DFT results

* monoclinic GeSi2As3 (C2/m, #12): r2SCAN+rVV10 rms displacement u_rms of As along [100] at T = 298 K 0.117 angstrom, rms displacement of As along the b axis at 298 K 0.095 angstrom, r.m.s. amplitude of thermal vibration of As along the c-axis at T = 298 K 0.108 angstrom
* monoclinic Bi2BaO4 (C2/m, #12): r2SCAN+rVV10 rms displacement u_rms of O along [100] at T = 298 K 0.143 angstrom, rms displacement of O along the b axis at 298 K 0.102 angstrom, r.m.s. amplitude of thermal vibration of O along the c-axis at T = 298 K 0.124 angstrom
* epsilon-Cu3Sb (Pmmn): r²SCAN rms displacement u_rms of Cu along [100] at T = 298 K 0.105 angstrom, rms displacement of Cu along the b axis at 298 K 0.118 angstrom, r.m.s. amplitude of thermal vibration of Cu along the c-axis at T = 298 K 0.147 angstrom, rms displacement u_rms of Sb along [100] at T = 298 K 0.096 angstrom, rms displacement of Sb along the b axis at 298 K 0.087 angstrom, r.m.s. amplitude of thermal vibration of Sb along the c-axis at T = 298 K 0.103 angstrom
* tetragonal Cu2SrGe2 (I4/mmm, #139): r²SCAN r.m.s. amplitude of thermal vibration of Sr along the c-axis at T = 298 K 0.090 angstrom, square root of the mean-square displacement (MSD) of Sr along an axis normal to c at 298 K 0.080 angstrom, r.m.s. amplitude of thermal vibration of Cu along the c-axis at T = 298 K 0.091 angstrom, square root of the mean-square displacement (MSD) of Cu along an axis normal to c at 298 K 0.115 angstrom, r.m.s. amplitude of thermal vibration of Ge along the c-axis at T = 298 K 0.093 angstrom, square root of the mean-square displacement (MSD) of Ge along an axis normal to c at 298 K 0.089 angstrom
* tetragonal AgBO2 (silver metaborate) (I-42d, #122): r²SCAN r.m.s. amplitude of thermal vibration of Ag along the c-axis at T = 298 K 0.091 angstrom, square root of the mean-square displacement (MSD) of Ag along an axis normal to c at 298 K 0.083 angstrom, r.m.s. amplitude of thermal vibration of B along the c-axis at T = 298 K 0.066 angstrom, square root of the mean-square displacement (MSD) of B along an axis normal to c at 298 K 0.064 angstrom, r.m.s. amplitude of thermal vibration of O along the c-axis at T = 298 K 0.080 angstrom, square root of the mean-square displacement (MSD) of O along an axis normal to c at 298 K 0.071 angstrom
* Rb3W2Cl9 (P63/mmc): r2SCAN+U+rVV10 r.m.s. amplitude of thermal vibration of Rb along the c-axis at T = 298 K 0.180 angstrom, square root of the mean-square displacement (MSD) of Rb along an axis normal to c at 298 K 0.176 angstrom, r.m.s. amplitude of thermal vibration of W along the c-axis at T = 298 K 0.139 angstrom, square root of the mean-square displacement (MSD) of W along an axis normal to c at 298 K 0.118 angstrom, r.m.s. amplitude of thermal vibration of Cl along the c-axis at T = 298 K 0.166 angstrom, square root of the mean-square displacement (MSD) of Cl along an axis normal to c at 298 K 0.159 angstrom
* fergusonite-type neodymium tantalate: r²SCAN rms displacement u_rms of O along [100] at T = 298 K 0.082 angstrom, rms displacement of O along the b axis at 298 K 0.079 angstrom, r.m.s. amplitude of thermal vibration of O along the c-axis at T = 298 K 0.082 angstrom
* trigonal Ba2HOBr (P3m1, #156): r2SCAN+rVV10 r.m.s. amplitude of thermal vibration of Br along the c-axis at T = 298 K 0.114 angstrom, square root of the mean-square displacement (MSD) of Br along an axis normal to c at 298 K 0.135 angstrom